Simulation summary

crystal & space group & system & method & remark & result \\
\hline
a-Ga$_{2}$O$_{3}$ & - & O atom (bonded to 3 Ga; 2.38 Å from the defect) at interstitial H (charge -1; as H on metal; nearest metals Ga at 1.7 Å, Ga at 1.9 Å, Ga at 2.8 Å, Ga at 3.2 Å and Ga at 3.3 Å) & r2SCAN & such values missed their lab check; a learned potential made the glass; usually not the lowest form at this charge & electric quadrupole coupling constant C_Q of the O-17 nucleus 5.59 MHz; η$_{Q}$ 0.35 \\
cubic SrTiO$_{3}$ (Pm-3m) with a 6.25% Ge fraction on the Ti sublattice (1.0×10²¹ cm⁻³) & - & without spin-orbit coupling, periodic arrangement of neutral dopant atoms, undoped bulk r2SCAN cell dimensions & HSE06 on r2SCAN geometries & not checked against measurements & ratio of doped to pristine conduction band velocity where E$_{F}$ would lie with one electron per dopant, corrected for the array's zone folding 0.97; Bloch character of the unfolded conduction band at the filling level for one electron per dopant atom 77 %; Ge contribution to the conduction band at the energy reached by filling it with one electron per dopant 0.1 %; pre-doping CB weight on the replaced atom at E$_{F}$ for 1 e⁻ per dopant 6.1 % \\
otherwise H-covered Si(110) & - & reaction Si2H6(g) → SiH3* + SiH3* (dissociative adsorption) at two top atoms that face each other across a trough (bare Si and bare Si), 1.25 nm² cell & transition-state theory on rev-vdW-DF2//r2SCAN+rVV10 & r2SCAN+rVV10 missed its lab check on barriers; a barrierless path may exist & lg(r/s⁻¹) per free surface site, gas → TS, 1 Torr, 400 °C 1.6; lg(r/s⁻¹) per free surface site, gas → TS, 1 Torr, 600 °C 1.8; lg(r/s⁻¹) per free surface site, gas → TS, 1 Torr, 800 °C 2.0; lg(r/s⁻¹) per free surface site, gas → TS, 1 Torr, 1000 °C 2.2; base-10 logarithm of the rate constant (s⁻¹) at 400 °C, with the adsorbed state as the initial state 9.0; base-10 logarithm of the rate constant (s⁻¹) at 600 °C, with the adsorbed state as the initial state 9.5 \\
tungsten monocarbide (WC) & P-6m2 & yttrium diffusion via vacancies, occupying the W lattice site, associated with a missing W atom & r2SCAN & - & QTAIM (Bader) net atomic charge of Y at the saddle point 1.66 e; magnetic moment of Y at the transition state 0 Bohr magnetons; saddle-point relaxation volume 8.4 Å3; shortest Y-C interatomic distance at the saddle point 2.27 angstrom; shortest Y-W interatomic distance at the saddle point 2.87 angstrom \\
the reaction AlI3* → AlI2* + I* on Al-terminated Al3Ti(110) precovered with 3.6 CH3CH(CH3)O per nm² & - & 1.4 nm² cell & rev-vdW-DF2 & this method missed its lab check on clean surfaces' barriers; the saddle has no imaginary mode on a rigid slab; the layer rearranges into a higher form than its reference, and a lower one may exist; any barrier to entering the layer is left out & transition-state energy referenced to the vapor-phase reactant -0.98 eV \\
lead zirconate titanate 50/50 (Pb$_{2}$ZrTiO$_{6}$) & R3m & manganese replacing titanium & DD-RSH-CAM & this charge state isn't settled & nearest-neighbour Mn–O distance, charge state +3 1.86 angstrom; off-centre displacement of the Mn atom at charge +3 0.21 angstrom; nearest-neighbour Mn–O distance, charge state 0 1.88 angstrom; off-centre displacement of the Mn atom at charge 0 0.11 angstrom; nearest-neighbour Mn–O distance, charge state -1 1.92 angstrom; off-centre displacement of the Mn atom at charge -1 0.08 angstrom \\
rutile TiO2 & P42/mnm & Pt on Ti's site, charge +1, spin 1/2, about C1 symmetry, nucleus: O with 1 Pt at 1.90 Å and 2 Ti at 2.12 to 2.15 Å, with the most spin & HSE06 & - & local p-channel spin population (PAW-sphere projection) 0.447 electrons \\
single Sb adatom at a close-packed step of Ir(100) & - & - & transition-state theory on r2SCAN+rVV10 & this method missed its lab check on barriers & adatom jump rate per path on the terrace at 25 °C 8.3e-07 s⁻¹; adatom jump rate per path on the terrace at 100 °C 0.0043 s⁻¹; adatom jump rate per path on the terrace at 250 °C 73 s⁻¹; adatom jump rate per path on the terrace at 400 °C 16000 s⁻¹ \\